## TaNb$_{2}$VN$_{4}$ (P$\bar{6}$m2)
HSE06 results
remark: doubtful: it includes the strain energy of another functional's geometry
formation energy: -1.2 eV/atom

## K2NiF4-type Rb$_{2}$NiF$_{4}$, neutral V$_{\mathrm{Ni}}$, 28-atom cell, from the pure elements
AM05 results
remark: doubtful: it includes the strain energy of another functional's geometry
formation energy: 1.7 eV

## Pt2Pd (I4/mmm), (110) surface, 5.9 Å film
r²SCAN results
density of states within about 0.2 eV of the Fermi level: 1.838 states/eV per atom

## Ca4ZnAl (P4/mmm), (110) surface, 5.2 Å film
r²SCAN results
mean distance to the nearest neighbour: 3.041 Å
distance between the film's outermost nuclei: 2.789 Å
shortest distance between two atoms: 3.001 Å

## wurtzite SiC, Zn$_{\mathrm{Si}}$, 1 in 18
HSE06 results
computed widest gap near the Fermi level: 2.716 eV
computed gap between filled and empty levels: 0.000 eV
experiment: undoped SiC (2H, P63mc): band gap 3.3 eV (indirect)

## BaMgBi2 (P4/nmm), (100) surface, 9.3 Å film
PBEsol results
mean distance to the nearest neighbour: 3.076 Å
distance between the film's outermost nuclei: 7.453 Å
shortest distance between two atoms: 2.777 Å

## chalcopyrite CuAlSe2 (I-42d), Te substituting for Cu, 1 in 8
vdW-DF-cx results
remark: doubtful
net spin moment of the cell: 0.326 μB
largest spin moment on one atom: 0.120 μB

## Ru$_{3}$Co$_{3}$Rh$_{2}$ (Pmm2)
PBEsol results
net magnetic moment: 0.5 μB/atom